DFT results

gas-phase dissociative ionization e⁻ + HfCp(OH)3 → HfCp(OH)2 + OH⁺ + 2 e⁻
functional: ωB97M-V//ωB97X-D3(BJ)
remark: not checked against measurements
Eth (thermochemical, 0 K): 18.35 eV

gas-phase ion-pair formation e⁻ + Nb(NtBu)(NEt2)2 → Nb(NEt2)2⁺ (rearranged) + NtBu⁻ + e⁻
functional: B2GP-PLYP-D3(BJ)//ωB97X-D3(BJ)
remark: not checked against measurements
Eth (thermochemical, 0 K): 10.85 eV

gas-phase ion-pair formation e⁻ + GeCl2(SMe2) → GeCl(SMe2)⁺ + Cl⁻ + e⁻
functional: B2GP-PLYP-D3(BJ)//ωB97X-D3(BJ)
remark: not checked against measurements
Eth (thermochemical, 0 K): 6.73 eV

dissociative electron ionisation of an isolated LuOF molecule into LuO⁺, atomic fluorine and 2 outgoing electrons
functional: ωB97M-V//ωB97X-D3(BJ)
remark: not checked against measurements
Eth (thermochemical, 0 K): 12.53 eV